r²SCAN+rVV10 predicts that cubic La4O (space group Pm-3m) has a volume of 27.6 Å³/atom. DFT-r2SCAN predicts that cubic PbAl30SiN32 (space group P-43m) (NSP calculation) has a formation energy of -1.47 eV/atom.